When a (1 1 0)-oriented surface of NbRuCu in I4mm (t<sub>film</sub> = 11.4 Å) is calculated with PBEsol+DMFT, the largest local d moment surviving at long times in the paramagnet is 0.194 μ_B, the largest instantaneous d-electron local moment is 1.771 μ_B and the quasiparticle mass enhancement 1/Z is 1.131.
We ran PBEsol+DMFT on γ-Nb<sub>4</sub>N<sub>3</sub> in I4/mmm and found that its largest local d moment surviving at long times in the paramagnet is 0.078 μ_B and its largest instantaneous d-electron local moment is 1.635 μ_B.
When Sc<sub>2</sub>TiZn<sub>6</sub> in P6/mmm is calculated with PBEsol+DMFT, the largest local d moment surviving at long times in the paramagnet is 0.626 μ_B, the largest instantaneous d-electron local moment is 1.832 μ_B and the quasiparticle mass enhancement 1/Z is 1.287.
When Co<sub>3</sub>Ga<sub>2</sub>Sn<sub>2</sub> in C2/m is calculated with PBEsol+DMFT, the largest local d moment surviving at long times in the paramagnet is 0.290 μ_B, the largest instantaneous d-electron local moment is 1.373 μ_B and the quasiparticle mass enhancement 1/Z is 1.531.
When Zn on the Co site (Zn<sub>Co</sub>) in L21 FeCo<sub>2</sub>Ge (sublattice concentration 1/16) is calculated with PBEsol+DMFT, the largest local d moment surviving at long times in the paramagnet is 2.559 μ_B and the largest instantaneous d-electron local moment is 2.748 μ_B.
When Al on the In site (Al<sub>In</sub>) in CrPd<sub>6</sub>In in Pmmm (sublattice concentration 1/4) is calculated with PBEsol+DMFT, the largest local d moment surviving at long times in the paramagnet is 4.112 μ_B and the largest instantaneous d-electron local moment is 4.238 μ_B.
When Nb3Al2C in P4132 is calculated with PBEsol+DMFT, the largest local d moment surviving at long times in the paramagnet is 0.038 μ_B and the largest instantaneous d-electron local moment is 1.695 μ_B.
When Ge on the Al site (Ge<sub>Al</sub>) in La<sub>2</sub>FeAlO<sub>6</sub> in C2/m (sublattice concentration 1/4) is calculated with PBEsol+DMFT (remark: not the ground state), the largest local d moment surviving at long times in the paramagnet is 4.718 μ_B and the largest instantaneous d-electron local moment is 4.745 μ_B.
We ran PBEsol+DMFT on K2RuBr6 in Fm-3m and found that its largest local d moment surviving at long times in the paramagnet is 1.751 μ_B and its largest instantaneous d-electron local moment is 2.147 μ_B.
When Cr<sub>2</sub>Pt<sub>6</sub>B in Fm-3m is calculated with PBEsol+DMFT, the largest local d moment surviving at long times in the paramagnet is 4.017 μ_B and the largest instantaneous d-electron local moment is 4.159 μ_B.
When BaCu<sub>3</sub>O<sub>4</sub> in Pm-3n is calculated with PBEsol+DMFT, the largest local d moment surviving at long times in the paramagnet is 0.845 μ_B and the largest instantaneous d-electron local moment is 0.942 μ_B.
We ran PBEsol+DMFT on vanadium on the Fe site (8-fold site) in Fe<sub>5</sub>Si<sub>3</sub> in P6<sub>3</sub>/mcm (sublattice concentration 1/20) and found that its largest local d moment surviving at long times in the paramagnet is 1.101 μ_B and its largest instantaneous d-electron local moment is 2.007 μ_B.
We ran PBEsol+DMFT on YScFe2CGe2 in Cm and found that its largest local d moment surviving at long times in the paramagnet is 0.190 μ_B, its largest instantaneous d-electron local moment is 1.726 μ_B and its quasiparticle mass enhancement 1/Z is 1.214.
When MnFe4Al3 in P4/mmm is calculated with PBEsol+DMFT, the largest local d moment surviving at long times in the paramagnet is 1.754 μ_B and the largest instantaneous d-electron local moment is 2.523 μ_B.
We ran PBEsol+DMFT on Mn4CuAl5 in P4/mmm and found that its largest local d moment surviving at long times in the paramagnet is 2.514 μ_B and its largest instantaneous d-electron local moment is 2.932 μ_B.
We ran PBEsol+DMFT on a (010)-cut slab of TiTaO<sub>4</sub> (thickness ≈ 11 Å, indices referred to the ordered cell, S substituted for the outermost O) and found that its largest local d moment surviving at long times in the paramagnet is 0.916 μ_B and its largest instantaneous d-electron local moment is 1.384 μ_B.